Q: What does r²SCAN give for Ag3 In1 La3 Mg2 (No. 38)?
A: The distance between the nearest magnesium and silver atoms is 2.86 angstrom, the distance between the nearest silver and indium atoms is 2.97 angstrom and the distance between the nearest lanthanum and silver atoms is 3.22 angstrom.

Task: estimate the r²SCAN result for La2 Ni3 Si2 (No. 14).
Answer: interband imaginary permittivity ε″ at 0.5 eV 64, interband imaginary permittivity ε″ at 0.75 eV 51, interband imaginary permittivity ε″ at 1 eV 42, interband imaginary permittivity ε″ at 1.25 eV 30, interband imaginary permittivity ε″ at 1.5 eV 22 and interband imaginary permittivity ε″ at 2 eV 19